{"formula": "an O vacancy holding two H in amorphous In-Ga-Zn oxide (In:Ga:Zn = 2:1:2)", "xc": "HISS", "remark": "a learned potential made the glass; not checked against measurements; a larger cell would probably lower r2SCAN's barrier at some sites", "standard deviation across sites of the minimum single-step activation energy for 2 M–H → M–H + OH (M = metal, q = 0) [eV]": 0.46, "scatter across sites (one standard deviation) of the lowest single-hop barrier to association of two cation-bound H atoms into H2 in charge state 0 [eV]": 0.49}
{"formula": "missing oxygen atom in amorphous In-Ga-Zn oxide with In, Ga and Zn in the atomic ratio 2:3:1", "xc": "DD-PBE0", "remark": "a learned potential made the glass; not checked against measurements; in r2SCAN it would probably ionise first at most sites; a larger cell would probably lower r2SCAN's barrier at most sites", "σ_sites of the minimum single-hop vacancy hopping barrier, q = 0 [eV]": 0.45}
{"formula": "an O vacancy holding one H in amorphous In-Ga-Zn oxide (In:Ga:Zn = 3:1:2)", "xc": "DD-PBE0", "remark": "a learned potential made the glass; not checked against measurements; in r2SCAN it would probably ionise first at some sites", "site-to-site standard deviation of the minimum single-hop barrier from metal-bound H to a hydroxyl, q = +1 [eV]": 0.45, "std. dev. of the lowest single-hop energy barrier over sites, H migration among metal sites, charge state +1 [eV]": 0.46}
{"formula": "oxygen vacancy in amorphous In–Ga–O (In:Ga = 3:1)", "xc": "DFT-r2SCAN", "remark": "a learned potential made the glass; not checked against measurements", "σ_sites of the minimum single-hop vacancy hopping barrier, q = +2 [eV]": 0.22}